First-principles data

We ran r2SCAN+D3(BJ) on Ga<sub>3</sub>Tl<sub>3</sub>SSe<sub>5</sub> (space group Cm, no. 8) and found that its formation energy from the elements is -0.46 eV per atom.

We ran GGA-PBEsol on TaCu<sub>3</sub>S<sub>2</sub>Te<sub>2</sub> (space group Cmm2, no. 35) (P = 4 GPa) (remark: without LO-TO splitting) and found that its highest phonon wavenumber at q = 0 (without LO–TO splitting) is 400 cm^-1.